Computed values

1. Mg₂ZnBN₃ in P6₃/mmc, No. 194, neutral vacant B site, 42-atom cell, from the pure elements: PBEsol formation energy 5.27 eV
2. (010)-oriented SrAuSbTe₃ surface in P2₁/m, No. 11, 11.0 Å film: r2SCAN surface energy 0.35 J/m²
3. (101)-oriented TiV₃ surface in P4/nmm, No. 129, 8.7 Å film: BEEF-vdW density of states within about 0.2 eV of the Fermi level 1.450 states/eV per atom
4. NbNiAl₂ in I4̄m2, No. 119, Cd substitutional on Al (site 2 of 2), 25% Cd: HSE12 density of states within about 0.4 eV of the Fermi level 0.462 states/eV per atom
5. AcFBrI in R3m, No. 160, atomically thin sheet, 3 layers: rVV10 (remark: doubtful) electron affinity 3.31 eV
6. Rb₂GeClI₃ in Immm, No. 71: r2SCAN electron effective mass 0.13 electron masses
7. Na₂AgCl₃ in Immm, No. 71: mBEEF (remark: doubtful: it includes the strain energy of another functional's geometry) formation energy -1.60 eV per atom
8. SnTaVS₆ in Cm, No. 8: LDA magnetic moment 0.16 μB per atom